{"formula": "Mg4Cd2TeSe5", "sg": "P1", "xc": "HSE06 hybrid DFT", "calculated energy band gap [eV]": 2.7}
{"formula": "PtSeSO8", "sg": "Cm", "case": "+0.8% biaxial strain in the (010) plane", "xc": "r2SCAN+D3(BJ)", "lowest ω_opt(Γ) (< 0 if imaginary) [cm-1]": 75.25}
{"formula": "Ba2AuO3", "sg": "Immm", "xc": "vdW-DF-cx", "average volume per atom [A^3/atom]": 18}
{"formula": "AlTe", "sg": "C2/m", "xc": "HISS", "average volume per atom [A^3/atom]": 24}
{"formula": "cubic ZrRuFeSn", "sg": "#216", "xc": "GGA-PBEsol", "enthalpy of formation [eV atom⁻¹]": -0.4}
{"formula": "tetragonal ZrCo2As2", "sg": "#139", "xc": "GGA-PBEsol", "enthalpy of formation [eV atom⁻¹]": -0.6}
{"formula": "hexagonal Ta3NbV2N6", "sg": "#174", "xc": "HSE06 hybrid DFT", "calculated energy band gap [eV]": 0.0}
{"formula": "Pb2TeI2", "sg": "R-3m", "xc": "rVV10", "electron band mass [m_0]": 0.22}
{"formula": "cadmoselite (CdSe)", "xc": "bond-order (force field)", "energy difference ΔE with respect to the zincblende phase [meV atom⁻¹]": 0.32}
{"formula": "tetragonal KCaP", "sg": "#129", "xc": "PET-MAD-S 1.6 (machine-learned potential)", "enthalpy of formation [eV atom⁻¹]": -0.8}
{"formula": "NdRuAsO", "sg": "P4/nmm", "xc": "r2SCAN meta-GGA", "remark": "doubtful: the cell isn't fully relaxed", "electronic density of states near the Fermi level (within about 0.2 eV) [states/eV per atom]": 0.279, "degree of spin polarisation around EF [%]": 15.04, "maximum site-projected spin moment [μ_B]": 2.703}
{"formula": "trigonal Cd2Zn3", "sg": "#164", "case": "lattice fixed to that of Au2Zn3", "xc": "SOGGA", "electronic density of states near the Fermi level (within about 0.2 eV) [states/eV per atom]": 0.229}
{"formula": "hexagonal W4C2SiGe", "sg": "#187", "xc": "DFT-LDA", "electronic density of states near the Fermi level (within about 0.2 eV) [states/eV per atom]": 0.482}
{"formula": "tetragonal ScCoFeGe2", "sg": "#119", "case": "-2.25% biaxial strain parallel to (001), zero out-of-plane strain", "xc": "HSE06 hybrid DFT", "lowest ω_opt(Γ) (< 0 if imaginary) [cm-1]": 152.9}
{"formula": "Cu3In", "sg": "Pm-3m", "case": "on the lattice of Ag3In", "xc": "r2SCAN meta-GGA", "lowest ω_opt(Γ) (< 0 if imaginary) [cm-1]": -58.08}
{"formula": "monoclinic Ga4Al2As5P", "sg": "#8", "xc": "optB88-vdW", "remark": "doubtful: it includes the strain energy of another functional's geometry", "formation energy referenced to the Cmc21 phases of Ga2AlP3 and Ga2AlAs3 [meV atom⁻¹]": 8.420}